Crystal	Symmetry	Method	Reflectivity at 450 nm [%]	Reflectivity at 550 nm [%]	Reflectivity at 633 nm [%]	Reflectivity at 650 nm [%]
MnFe	P-3m1, no. 164	DFT-r2SCAN	54	56	58	58
Nb<sub>2</sub>Pd<sub>8</sub>In	C2/m, no. 12	DFT-r2SCAN	55	56	57	57
MgCoNiAl	F-43m, no. 216	DFT-r2SCAN	43	55	62	62
Sc<sub>5</sub>Ir<sub>4</sub>Ag	P4/mmm, no. 123	DFT-r2SCAN	33	52	63	64